{"formula": "Cs2NaLaP2", "sg": "Ibam", "xc": "HSE", "calculated lowest direct bandgap [eV]": 1.97}
{"formula": "S3SbTl3", "sg": "R3m, No. 160", "xc": "HSE", "calculated lowest direct bandgap [eV]": 2.10}
{"formula": "HPdRb", "sg": "Cmcm, No. 63", "xc": "HSE", "calculated lowest direct bandgap [eV]": 1.85}
{"formula": "AgCdP7", "sg": "P321, No. 150", "xc": "HSE", "calculated lowest direct bandgap [eV]": 2.05}
{"formula": "Lu2P2SZn", "sg": "R3m, No. 160", "xc": "HSE", "calculated lowest direct bandgap [eV]": 2.07}
{"formula": "Ruddlesden-Popper Al2La2O7Sr", "xc": "PBE0", "calculated lowest direct bandgap [eV]": 5.48, "density [g/cc]": 6.13, "decomposition energy ΔEd (compound minus competing phases) [meV per atom]": 4}
{"formula": "CaCdCs2H6", "sg": "Fm-3m, No. 225", "xc": "PBE0", "calculated lowest direct bandgap [eV]": 4.35, "density [g/cc]": 4.01}
{"formula": "C2KLuO6", "sg": "C2/c, No. 15", "xc": "HSE", "calculated lowest direct bandgap [eV]": 6.49}
{"formula": "N5NbSr5", "sg": "Pbcm, No. 57", "xc": "HSE", "calculated lowest direct bandgap [eV]": 2.13, "density [g/cc]": 4.77, "decomposition energy ΔEd (compound minus competing phases) [meV per atom]": -69}
{"formula": "Ca2NaO10Ta3", "sg": "I-4m2, No. 119", "xc": "r²SCANh", "calculated lowest direct bandgap [eV]": 4.02, "calculated band gap with SOC [eV]": 3.53, "density [g/cc]": 6.05, "decomposition energy ΔEd (compound minus competing phases) [meV per atom]": 68}
{"formula": "PbBrF", "sg": "P4/nmm", "xc": "PBE0", "calculated lowest direct bandgap [eV]": 4.25, "density [g/cc]": 7.39, "decomposition energy ΔEd (compound minus competing phases) [meV per atom]": -20}
{"formula": "Cs2SbAs2", "sg": "Fmmm", "xc": "r²SCAN", "calculated lowest direct bandgap [eV]": 0.53}